Simulation summary

Q: What does DFT-PBE give for ε-AuSn2 (100) (slab thickness = 10.4 Å)?
A: The work function is 4.22 eV.

Task: estimate the WC result for the (001) surface of rutile VO2 [P42/mnm] (5.6 Å film).
Answer: work function 4.66 eV
Experimentally, VO2 (P21/c) has a work function of 4.81 eV.

Q: What does rev-vdW-DF2 give for the (100) surface of In6Al [C2/m] (5.8 Å film)?
A: The work function is 4.12 eV.

Q: What does PBE+D4 give for tetragonal Li3Ag2 (110) [P4/mmm] (slab thickness = 6.7 Å)?
A: The work function is 3.55 eV.

Task: estimate the DFT (LDA) result for tetragonal Ni2MnGa (100) [I4/mmm] (slab thickness = 5.6 Å).
Answer: work function 4.46 eV

Q: What does DFT (LDA) give for B20 MnSi (001) (slab thickness = 11.2 Å)?
A: The work function is 4.58 eV.

Q: What does DFT-PBEsol give for the (11-20) surface of LiBaBi [P-6m2] (7.3 Å film)?
A: The work function is 3.21 eV.

Q: What does DFT-PBE give for a Br(S) center (next to 3 Sb and 3 Sn) in a sheet of SnBiSbS4 (1 of 16 replaced)?
A: The work function is 4.79 eV.

Q: What does TPSS give for tetragonal SrSnN2 (100) [P4/nmm] (slab thickness = 6.0 Å)?
A: The work function is 3.54 eV.

Q: What does RPBE give for orthorhombic FeNiB2 (110) [Amm2] (slab thickness = 6.2 Å)?
A: The work function is 5.07 eV.

Task: estimate the SCAN result for rhombohedral As3P (10-11) [R-3m] (slab thickness = 21.7 Å).
Answer: work function 4.48 eV

Task: estimate the r²SCAN+D3(BJ) result for orthorhombic ordered Zr0.5Ti0.5Si (010) [Pmn2_1] (slab thickness = 20.1 Å).
Answer: work function 2.51 eV

Q: What does DFT (LDA) give for Ta substituting for V in a sheet of VTeSe (8.33% Ta) (remark: doubtful)?
A: The work function is 5.11 eV.

Task: estimate the DFT-PBEsol result for cubic W (110) [Im-3m] (slab thickness = 8.9 Å).
Answer: work function 4.90 eV
In experiments on it, the work function is 5.25 eV ((110) face, clean surface).

Task: estimate the DFT (LDA) result for a two-dimensional (2D) nanosheet of monoclinic HfZrSe2Te2 [P2/m] (1 layer thick).
Answer: work function 5.19 eV

Q: What does r²SCAN+SOC give for orthorhombic VNbN2 (110) [Cmc2_1] (slab thickness = 7.9 Å)?
A: The work function is 2.79 eV.

Q: What does DFT-PBEsol give for B2 VMn (110) (slab thickness = 8.1 Å) (remark: doubtful)?
A: The work function is 4.83 eV.

Task: estimate the DFT-PBE result for the (11-20) surface of NiCuAl3 [P3m1] (4.1 Å film).
Answer: work function 4.55 eV

Task: estimate the DFT (r2SCAN) result for CsCl-type LaZn (110) [Pm-3m] (slab thickness = 5.3 Å).
Answer: work function 2.88 eV

Task: estimate the DFT-PBEsol result for hexagonal TiSi (10-10) [P6_3/mmc] (slab thickness = 5.9 Å).
Answer: work function 4.46 eV

Task: estimate the DFT-PBEsol result for orthorhombic Si5C (100) [Imm2] (slab thickness = 7.1 Å).
Answer: work function 4.94 eV

Task: estimate the DFT-PBE result for WC-type TaC (11-20) [P-6m2] (slab thickness = 7.6 Å).
Answer: work function 4.04 eV
Experimentally, TaC (Fm-3m) has a work function of 3.8 eV.

Q: What does DFT-PBE give for the (001) surface of Mn [P4132] (7.4 Å film) (remark: doubtful)?
A: The work function is 4.50 eV.
Experiment gives Mn (bcc) a work function of 4.1 eV.

Task: estimate the MS2 result for tetragonal Rb5Sr2Bi3 (100) [I4/mmm] (slab thickness = 8.8 Å).
Answer: work function 2.26 eV

Q: What does DFT (LDA) give for the (10-10) surface of YSc2N3 [P-3m1] (11.3 Å film)?
A: The work function is 3.90 eV.

Task: estimate the DFT (r2SCAN) result for a sheet of ZrSnSe4.
Answer: work function 6.02 eV

Task: estimate the RPBE result for the (010) surface of VPtNi [Imm2] (5.5 Å film).
Answer: work function 4.03 eV

Q: What does DFT-PBE give for hcp Fe (0001) (slab thickness = 7.6 Å) (remark: doubtful)?
A: The work function is 5.14 eV.
As measured, Fe (Im-3m) has a work function of 4.48 eV (thermionic emission).

Task: estimate the DFT-PBE result for a (100) slab of GeO2 (~11 Å thick, outermost O replaced by Te).
Answer: work function 5.38 eV

Task: estimate the DFT-PBE result for orthorhombic ZrSn2 (010) [Fddd] (slab thickness = 4.8 Å).
Answer: work function 4.45 eV

Task: estimate the DFT-PBE result for orthorhombic ordered Ba0.5Sr0.5 (010) [Cmmm] (slab thickness = 6.7 Å).
Answer: work function 2.48 eV

Task: estimate the DFT-PBE result for orthorhombic PtNiAl2 (110) [Pmmm] (slab thickness = 6.4 Å).
Answer: work function 4.72 eV